Relaxed structures from a DFT study of Si on Sb's site at the Sb core of the 90° Shockley partial in GaSb (F-43m)

They can include metastable forms and reference structures, such as a clean host or a free molecule. Learned potentials proposed many of the starting structures, and made any amorphous part.

The defect in the dipole's cell (Ga288Sb287Si, charge -1), relaxed in r2SCAN:
576
Lattice="21.2393 -21.3152 0.0118 23.7565 21.3152 -0.032 0 0 17.3492" pbc="T T T"
Sb 22.119 -18.207 0.012
Ga 24.595 -17.308 0.011
Sb 24.49 -14.651 0.007
Sb 16.973 -14.639 0.01
Ga 19.484 -13.75 0.012
Ga 26.957 -13.714 0.001
Sb 11.881 -11.097 0.02
Sb 19.446 -11.087 0.009
Sb 26.924 -11.074 -0.002
Ga 21.957 -10.205 0.005
Sb 21.989 -7.546 0.007
Ga 24.499 -6.656 -0.001
Ga 31.93 -6.688 0.002
Ga 9.302 -6.619 0.017
Ga 16.985 -6.645 0.001
Sb 9.212 -3.954 0.018
Sb 17.108 -3.984 -0.005
Sb 24.628 -3.996 -0.002
Ga 4.144 -3.102 0.017
Ga 19.661 -3.109 0.001
Sb 20.015 -0.462 0.002
Ga 1.226 0.448 0.034
Sb 22.857 3.1 -0.003
Sb 38.347 3.059 0.003
Sb 15.517 3.237 -0.002
Ga 25.383 4.005 -0.005
Ga 40.842 4.016 -0.011
Ga 17.996 4.055 0.001
Sb 33.097 6.599 0.022
Sb 18.065 6.688 0.004
Sb 25.5 6.664 -0.002
Ga 28.023 7.544 0.002
Ga 35.626 7.521 -0.007
Ga 20.55 7.563 -0.003
Sb 20.572 10.21 0.001
Sb 28.062 10.209 -0.001
Ga 15.604 11.05 0.023
Ga 23.059 11.107 -0.008
Ga 30.579 11.097 0.012
Sb 23.02 13.763 -0.011
Sb 30.554 13.768 -0.004
Ga 18.044 14.573 -0.018
Ga 25.511 14.655 -0.012
Sb 25.405 17.313 -0.02
Ga 20.387 18.178 -0.021
Sb 3.769 -0.446 0.099
Ga 8.6 0.432 0.077
Ga 33.072 3.903 0.065
Sb 15.575 13.684 0.061
Ga 34.452 -3.284 0.176
Ga 14.95 0.677 0.341
Sb 34.978 -0.699 0.688
Ga 12.661 0.665 1.338
Sb 37.616 -0.661 1.915
Sb 13.229 -3.858 2.003
Sb 11.878 3.157 2.021
Sb 30.627 -11.094 2.142
Ga 13.174 -6.547 2.095
Ga 15.861 -3.044 2.143
Sb 31.103 -0.506 2.115
Ga 26.288 0.452 2.089
Ga 42.505 0.468 2.138
Ga 7.031 4.057 2.12
Ga 14.287 4.154 2.131
Ga 9.418 7.596 2.095
Sb 21.644 17.287 2.147
Ga 24.113 18.193 2.146
Sb 18.386 -18.194 2.178
Ga 20.876 -17.294 2.182
Sb 20.753 -14.641 2.176
Sb 28.191 -14.62 2.152
Ga 15.656 -13.796 2.179
Ga 23.246 -13.755 2.173
Sb 15.652 -11.107 2.171
Sb 23.204 -11.1 2.17
Ga 33.127 -10.279 2.156
Ga 10.622 -10.163 2.193
Ga 18.177 -10.207 2.18
Ga 25.694 -10.202 2.17
Sb 33.109 -7.655 2.159
Sb 25.72 -7.551 2.168
Sb 10.634 -7.464 2.18
Sb 18.215 -7.534 2.187
Ga 20.745 -6.659 2.177
Ga 28.218 -6.675 2.155
Sb 5.453 -3.967 2.195
Sb 20.874 -3.996 2.183
Sb 28.308 -4.019 2.161
Ga 37.995 -3.277 2.164
Ga 30.808 -3.168 2.168
Ga 23.406 -3.099 2.164
Ga 7.961 -3.019 2.231
Sb 16.415 -0.428 2.244
Sb 23.735 -0.448 2.151
Ga 18.908 0.445 2.203
Ga 5.082 0.458 2.25
Sb 4.596 3.102 2.169
Sb 19.149 3.101 2.172
Sb 26.64 3.1 2.152
Ga 36.93 3.855 2.166
Ga 21.647 3.998 2.169
Ga 29.213 3.956 2.156
Sb 29.297 6.634 2.161
Sb 36.884 6.566 2.155
Sb 21.763 6.654 2.167
Sb 14.348 6.764 2.164
Ga 31.841 7.501 2.204
Ga 16.845 7.563 2.173
Ga 24.262 7.559 2.167
Sb 16.851 10.193 2.186
Sb 24.303 10.219 2.165
Sb 31.868 10.198 2.178
Ga 19.327 11.087 2.169
Ga 26.808 11.113 2.165
Sb 19.285 13.733 2.166
Sb 26.785 13.777 2.16
Ga 21.758 14.634 2.159
Ga 29.293 14.683 2.167
Sb 23.769 20.852 2.158
Ga 35.585 -6.818 2.275
Sb 34.286 3.002 2.289
Sb 35.552 -4.188 2.372
Sb 7.674 -0.356 2.415
Ga 33.549 0.432 2.607
Sb 12.67 -0.377 3.87
Ga 12.081 -2.972 4.226
Sb 41.221 -0.466 4.244
Ga 29.878 0.437 4.24
Ga 38.643 0.445 4.199
Ga 10.673 4.111 4.22
Sb 10.655 6.739 4.249
Sb 22.128 -18.204 4.349
Sb 16.97 -14.653 4.342
Sb 24.483 -14.655 4.343
Ga 19.482 -13.762 4.343
Ga 26.961 -13.765 4.336
Sb 19.449 -11.1 4.342
Sb 26.909 -11.12 4.335
Ga 14.394 -10.158 4.329
Ga 21.958 -10.216 4.34
Ga 29.392 -10.249 4.319
Sb 21.994 -7.557 4.339
Sb 29.383 -7.618 4.33
Sb 14.412 -7.464 4.303
Ga 31.884 -6.848 4.333
Ga 24.499 -6.659 4.336
Sb 31.876 -4.232 4.334
Sb 24.617 -4.003 4.332
Ga 19.63 -3.087 4.349
Ga 27.124 -3.113 4.329
Sb 27.388 -0.458 4.303
Ga 1.245 0.458 4.327
Sb 15.434 3.105 4.276
Sb 22.872 3.101 4.334
Sb 38.316 3.091 4.319
Sb 8.206 3.229 4.323
Ga 17.923 3.984 4.334
Ga 25.4 4 4.324
Ga 40.839 4.002 4.307
Sb 18.033 6.638 4.34
Sb 25.516 6.666 4.328
Ga 20.523 7.531 4.333
Ga 35.628 7.505 4.335
Ga 13.127 7.606 4.334
Ga 28.041 7.554 4.327
Sb 13.116 10.227 4.34
Sb 20.557 10.183 4.332
Sb 28.088 10.23 4.327
Ga 23.043 11.091 4.333
Ga 30.61 11.143 4.337
Sb 23.007 13.748 4.329
Sb 30.619 13.833 4.328
Ga 18.05 14.593 4.346
Ga 25.497 14.641 4.325
Sb 25.38 17.297 4.318
Ga 20.401 18.197 4.313
Ga 24.604 -17.304 4.351
Sb 11.882 -11.108 4.354
Ga 16.96 -6.607 4.353
Ga 9.387 -6.498 4.358
Sb 39.21 -4.074 4.36
Sb 17.052 -3.934 4.363
Sb 9.412 -3.787 4.359
Ga 4.109 -3.117 4.351
Sb 3.755 -0.457 4.351
Sb 19.995 -0.44 4.424
Ga 15.155 0.432 4.391
Ga 22.548 0.449 4.36
Sb 30.436 3.056 4.358
Sb 33.091 6.588 4.406
Ga 15.618 11.032 4.366
Sb 15.6 13.657 4.406
Ga 34.288 -3.297 4.542
Ga 33.058 3.889 4.467
Ga 8.79 0.662 4.69
Sb 33.8 -0.701 5.067
Ga 11.073 0.653 5.693
Sb 31.151 -0.678 6.266
Sb 37.659 -0.509 6.434
Ga 42.487 0.453 6.419
Sb 11.819 3.143 6.37
Ga 9.429 7.58 6.439
Sb 18.358 -18.206 6.513
Ga 20.856 -17.309 6.516
Sb 20.74 -14.652 6.517
Sb 28.19 -14.611 6.52
Ga 23.237 -13.767 6.515
Ga 15.703 -13.744 6.51
Sb 15.675 -11.072 6.494
Sb 23.192 -11.111 6.513
Sb 30.632 -11.1 6.487
Ga 10.622 -10.168 6.523
Ga 18.198 -10.196 6.508
Ga 25.683 -10.218 6.503
Ga 33.118 -10.245 6.522
Sb 25.702 -7.57 6.508
Sb 33.105 -7.621 6.534
Sb 10.634 -7.471 6.523
Sb 18.233 -7.534 6.503
Ga 20.76 -6.658 6.507
Ga 28.199 -6.712 6.508
Ga 13.17 -6.552 6.493
Sb 28.259 -4.069 6.508
Sb 5.426 -4.003 6.509
Sb 20.889 -4.001 6.504
Sb 13.218 -3.86 6.482
Ga 30.753 -3.281 6.505
Ga 37.954 -3.176 6.511
Ga 23.421 -3.105 6.509
Ga 7.921 -3.048 6.507
Sb 23.761 -0.456 6.518
Ga 26.271 0.469 6.499
Sb 4.596 3.115 6.51
Sb 19.126 3.091 6.507
Sb 26.621 3.114 6.505
Ga 14.303 4.01 6.463
Ga 21.638 3.985 6.498
Ga 29.175 3.992 6.503
Ga 37.036 3.984 6.527
Ga 7.043 4.07 6.52
Sb 21.757 6.646 6.501
Sb 14.326 6.661 6.486
Sb 29.282 6.66 6.508
Sb 36.95 6.654 6.502
Ga 16.815 7.526 6.51
Ga 24.26 7.544 6.497
Ga 31.818 7.541 6.542
Sb 16.839 10.166 6.533
Sb 24.299 10.204 6.498
Sb 31.859 10.223 6.515
Ga 19.322 11.057 6.503
Ga 26.805 11.094 6.496
Sb 19.294 13.703 6.5
Sb 26.773 13.757 6.492
Ga 21.757 14.641 6.496
Ga 29.278 14.653 6.49
Sb 21.649 17.3 6.489
Ga 24.12 18.205 6.487
Sb 23.797 20.868 6.463
Ga 35.593 -6.805 6.58
Ga 15.814 -3.004 6.554
Sb 7.335 -0.432 6.612
Ga 18.679 0.449 6.582
Ga 4.854 0.452 6.557
Sb 34.518 3.054 6.638
Sb 35.558 -4.175 6.654
Sb 16.074 -0.344 6.738
Ga 35.229 0.477 6.957
Sb 11.072 -0.409 8.202
Sb 14.446 -7.515 8.639
Ga 11.711 -3.002 8.552
Sb 27.563 -0.464 8.601
Sb 41.381 -0.47 8.626
Ga 30.157 0.422 8.57
Ga 38.896 0.43 8.554
Sb 30.478 3.073 8.644
Ga 10.687 4.092 8.558
Sb 10.648 6.719 8.608
Sb 22.119 -18.207 8.687
Ga 24.595 -17.307 8.685
Sb 24.49 -14.651 8.683
Sb 16.973 -14.639 8.685
Ga 19.484 -13.75 8.688
Ga 26.957 -13.714 8.677
Sb 11.881 -11.097 8.695
Sb 19.446 -11.087 8.684
Sb 26.924 -11.074 8.675
Ga 14.405 -10.193 8.668
Ga 21.957 -10.205 8.682
Ga 29.416 -10.197 8.656
Sb 29.434 -7.555 8.679
Sb 21.99 -7.545 8.683
Ga 24.5 -6.656 8.682
Ga 31.931 -6.689 8.703
Ga 9.302 -6.619 8.691
Ga 16.985 -6.645 8.675
Sb 39.194 -4.103 8.661
Sb 9.212 -3.954 8.693
Sb 17.108 -3.984 8.669
Sb 24.631 -3.996 8.684
Sb 31.945 -4.042 8.744
Ga 4.144 -3.102 8.692
Ga 19.661 -3.109 8.676
Ga 27.153 -3.108 8.693
Sb 20.014 -0.461 8.676
Ga 1.226 0.449 8.709
Ga 22.53 0.452 8.66
Sb 8.27 3.111 8.658
Sb 22.856 3.101 8.672
Sb 38.347 3.059 8.681
Sb 15.517 3.236 8.673
Ga 33.074 3.903 8.749
Ga 25.382 4.006 8.673
Ga 40.843 4.016 8.664
Ga 17.996 4.055 8.675
Sb 33.097 6.599 8.699
Sb 18.065 6.687 8.68
Sb 25.5 6.664 8.673
Ga 28.023 7.544 8.677
Ga 35.626 7.522 8.669
Ga 13.129 7.571 8.651
Ga 20.55 7.564 8.671
Sb 13.116 10.199 8.669
Sb 20.572 10.21 8.676
Sb 28.062 10.209 8.673
Ga 15.604 11.049 8.7
Ga 23.059 11.107 8.666
Ga 30.579 11.097 8.686
Sb 15.576 13.682 8.745
Sb 23.02 13.763 8.664
Sb 30.554 13.768 8.67
Ga 18.045 14.572 8.659
Ga 25.511 14.656 8.662
Sb 25.405 17.313 8.655
Ga 20.39 18.179 8.66
Sb 3.769 -0.446 8.774
Ga 8.6 0.432 8.752
Ga 34.455 -3.282 8.876
Ga 14.95 0.677 9.015
Sb 34.973 -0.694 9.38
Ga 12.66 0.665 10.013
Sb 37.617 -0.663 10.591
Sb 13.229 -3.858 10.677
Sb 11.879 3.157 10.697
Sb 28.193 -14.617 10.828
Ga 23.247 -13.753 10.848
Sb 15.651 -11.107 10.846
Sb 23.205 -11.099 10.846
Sb 30.629 -11.088 10.821
Ga 25.695 -10.198 10.848
Ga 33.119 -10.246 10.844
Sb 25.724 -7.55 10.846
Ga 13.174 -6.547 10.769
Ga 37.974 -3.282 10.849
Ga 23.401 -3.099 10.844
Ga 15.861 -3.044 10.816
Sb 31.115 -0.561 10.81
Sb 23.734 -0.448 10.826
Ga 26.289 0.451 10.772
Ga 42.507 0.469 10.815
Sb 4.596 3.103 10.844
Sb 19.149 3.101 10.847
Sb 26.64 3.1 10.828
Ga 36.927 3.854 10.843
Ga 21.647 3.998 10.844
Ga 29.213 3.96 10.837
Ga 7.032 4.06 10.795
Ga 14.288 4.152 10.807
Sb 29.296 6.637 10.837
Sb 36.884 6.566 10.831
Sb 21.763 6.654 10.841
Sb 14.35 6.762 10.843
Ga 9.419 7.601 10.771
Ga 16.846 7.564 10.849
Ga 24.261 7.56 10.841
Sb 24.303 10.22 10.839
Ga 19.327 11.088 10.845
Ga 26.808 11.115 10.839
Sb 19.285 13.733 10.844
Sb 26.785 13.778 10.835
Ga 21.758 14.634 10.835
Ga 29.293 14.683 10.841
Sb 21.647 17.287 10.824
Ga 24.115 18.193 10.822
Sb 23.77 20.853 10.833
Sb 18.387 -18.194 10.853
Ga 20.877 -17.293 10.857
Sb 20.754 -14.641 10.852
Ga 15.655 -13.796 10.854
Ga 10.622 -10.162 10.868
Ga 18.176 -10.208 10.855
Sb 33.087 -7.622 10.88
Sb 10.635 -7.463 10.855
Sb 18.213 -7.534 10.861
Ga 35.57 -6.805 10.945
Ga 20.743 -6.659 10.853
Ga 28.217 -6.664 10.853
Sb 5.454 -3.967 10.869
Sb 20.87 -3.996 10.858
Sb 28.358 -4.015 10.853
Ga 7.962 -3.019 10.905
Sb 16.414 -0.429 10.917
Ga 18.908 0.445 10.877
Ga 5.082 0.459 10.925
Ga 31.84 7.503 10.88
Sb 16.851 10.195 10.864
Sb 31.868 10.2 10.853
Sb 34.287 2.996 10.968
Sb 35.529 -4.181 11.082
Ga 30.902 -3.254 11.051
Sb 7.674 -0.355 11.089
Ga 33.536 0.429 11.308
Sb 12.67 -0.377 12.545
Ga 12.081 -2.972 12.901
Sb 41.22 -0.466 12.919
Ga 29.888 0.431 12.91
Ga 38.642 0.444 12.873
Ga 10.674 4.113 12.895
Sb 10.656 6.741 12.923
Sb 22.13 -18.201 13.024
Ga 24.606 -17.299 13.025
Sb 16.969 -14.653 13.017
Sb 24.487 -14.649 13.017
Ga 19.481 -13.762 13.018
Ga 26.966 -13.752 13.01
Sb 11.881 -11.107 13.029
Sb 19.448 -11.101 13.016
Sb 26.923 -11.105 13.01
Ga 14.393 -10.158 13.004
Ga 21.957 -10.216 13.014
Ga 29.404 -10.214 12.994
Sb 21.992 -7.557 13.014
Sb 29.432 -7.584 13.005
Sb 14.411 -7.464 12.977
Ga 24.495 -6.659 13.01
Ga 16.959 -6.607 13.028
Ga 31.881 -6.599 13.003
Ga 9.387 -6.497 13.032
Si 31.892 -4.214 13.02
Sb 39.209 -4.074 13.035
Sb 24.618 -4.004 13.006
Sb 17.049 -3.935 13.038
Sb 9.413 -3.786 13.034
Ga 4.111 -3.116 13.026
Ga 19.626 -3.087 13.024
Ga 27.13 -3.128 13.001
Sb 3.755 -0.456 13.026
Sb 27.395 -0.467 12.977
Ga 22.546 0.449 13.034
Ga 1.246 0.46 13.002
Sb 15.436 3.103 12.951
Sb 22.871 3.101 13.008
Sb 30.438 3.052 13.032
Sb 38.316 3.091 12.993
Sb 8.207 3.231 12.998
Ga 17.924 3.984 13.009
Ga 25.399 4.002 12.999
Ga 40.839 4.002 12.981
Sb 18.035 6.638 13.015
Sb 25.516 6.667 13.002
Ga 20.524 7.531 13.008
Ga 35.627 7.506 13.01
Ga 13.127 7.612 13.009
Ga 28.04 7.559 13.001
Sb 13.113 10.234 13.015
Sb 20.558 10.183 13.007
Sb 28.088 10.233 13.002
Ga 15.614 11.043 13.04
Ga 23.043 11.091 13.008
Ga 30.61 11.145 13.011
Sb 23.008 13.748 13.004
Sb 30.619 13.834 13.003
Ga 18.04 14.593 13.021
Ga 25.498 14.641 13
Sb 25.383 17.297 12.993
Ga 20.4 18.197 12.988
Sb 19.994 -0.441 13.098
Ga 15.156 0.431 13.066
Ga 33.056 3.892 13.139
Sb 33.091 6.59 13.08
Sb 15.588 13.667 13.081
Ga 34.104 -3.39 13.215
Ga 8.79 0.664 13.364
Sb 33.786 -0.744 13.743
Ga 11.073 0.654 14.367
Sb 31.138 -0.725 14.921
Ga 30.827 -3.37 14.983
Sb 11.819 3.143 15.043
Sb 37.653 -0.508 15.106
Ga 42.487 0.453 15.093
Ga 14.304 4.01 15.135
Ga 9.43 7.586 15.112
Sb 23.797 20.868 15.137
Sb 18.359 -18.206 15.187
Ga 20.857 -17.309 15.191
Sb 20.741 -14.652 15.191
Sb 28.191 -14.608 15.194
Ga 23.238 -13.766 15.188
Ga 15.702 -13.745 15.184
Sb 15.674 -11.073 15.169
Sb 23.193 -11.111 15.186
Sb 30.634 -11.094 15.157
Ga 10.622 -10.167 15.197
Ga 18.196 -10.197 15.182
Ga 25.684 -10.216 15.174
Ga 33.111 -10.211 15.184
Sb 25.705 -7.57 15.179
Sb 33.083 -7.586 15.161
Sb 10.634 -7.47 15.197
Sb 18.232 -7.534 15.178
Ga 20.757 -6.659 15.18
Ga 28.197 -6.703 15.159
Ga 13.17 -6.552 15.168
Sb 28.298 -4.066 15.168
Sb 5.427 -4.002 15.184
Sb 20.884 -4.001 15.177
Sb 13.218 -3.86 15.157
Ga 37.932 -3.176 15.172
Ga 23.415 -3.105 15.176
Ga 7.922 -3.047 15.182
Ga 15.813 -3.004 15.23
Sb 23.76 -0.456 15.19
Ga 4.855 0.454 15.232
Ga 26.271 0.468 15.164
Sb 4.597 3.116 15.184
Sb 19.126 3.09 15.182
Sb 26.622 3.114 15.177
Ga 21.638 3.985 15.173
Ga 29.174 3.998 15.169
Ga 37.034 3.982 15.199
Ga 7.043 4.073 15.194
Sb 21.757 6.646 15.176
Sb 14.328 6.659 15.156
Sb 29.281 6.664 15.18
Sb 36.949 6.653 15.176
Ga 16.815 7.528 15.184
Ga 24.26 7.544 15.171
Ga 31.817 7.543 15.215
Sb 16.838 10.169 15.205
Sb 24.3 10.205 15.173
Sb 31.859 10.225 15.19
Ga 19.321 11.058 15.177
Ga 26.805 11.095 15.171
Sb 19.293 13.703 15.172
Sb 26.773 13.757 15.167
Ga 21.756 14.641 15.17
Ga 29.278 14.654 15.165
Sb 21.65 17.3 15.161
Ga 24.121 18.205 15.161
Ga 35.575 -6.792 15.258
Sb 35.533 -4.164 15.29
Sb 7.335 -0.431 15.287
Ga 18.679 0.449 15.257
Sb 34.517 3.05 15.307
Sb 16.074 -0.345 15.413
Ga 35.213 0.467 15.606
Sb 11.072 -0.409 16.877
Ga 11.711 -3.002 17.227
Ga 30.154 0.423 17.192
Ga 38.893 0.43 17.223
Ga 10.687 4.093 17.231
Ga 14.405 -10.193 17.342
Ga 29.416 -10.197 17.325
Sb 29.434 -7.555 17.335
Sb 14.446 -7.515 17.314
Sb 39.19 -4.102 17.318
Sb 31.945 -4.04 17.318
Ga 27.148 -3.107 17.326
Sb 27.561 -0.463 17.269
Sb 41.378 -0.47 17.298
Ga 22.53 0.452 17.332
Sb 8.27 3.111 17.332
Sb 30.476 3.074 17.306
Sb 10.648 6.719 17.279
Ga 13.129 7.571 17.318
Sb 13.116 10.199 17.32
